Computed values

Formula	Symmetry	Functional	Result
ZrPd7Au4	P-1	r2SCAN	NN Zr–Pd separation 2.75 Å; shortest Pd–Pd distance 2.78 Å; NN Pd–Au separation 2.79 Å
CuPd3F9	Cc, monoclinic	HSE06	maximum absolute site-projected moment within Cu spheres 0.81 μB; maximum absolute site-projected moment within Pd spheres 0.60 μB